We ran MS2 on AuCu$_{5}$ [#189] (remark: doubtful: it includes the strain energy of another functional's geometry) and found that its formation energy from the elements is 0.00 eV/atom. We ran optPBE-vdW on MgSc$_{2}$Ge$_{2}$ [#127] and found that its theoretical bandgap is 0.00 eV. When Al$_{6}$Si$_{5}$ [#167] (at 20 GPa) is calculated with hybrid DFT (HSE06), the electron effective mass is 0.20 m_e. When cubic silver tantalate (on the lattice of KTaO3) is calculated with DFT (LDA), the elastic modulus C$_{44}$ is 55.89 GPa, the Hill-averaged Poisson ratio is 0.316, the longitudinal acoustic velocity (polycrystalline average) is 6.058 km s⁻¹, the transverse wave speed c$_{T}$ in a polycrystalline solid is 3.145 km s⁻¹ and the θ$_{D}$^el is 452.3 K.